Calculated properties

Compound & Space group & Method & Excess enthalpy over a mechanical mixture of F-43m MgZrPdIn and F-43m MgZrAuIn [meV/atom] \\
\hline
tetragonal Mg2Zr2PdAuIn2 & P-4m2 & PET-OMat-S (machine-learned potential) & -4.493 \\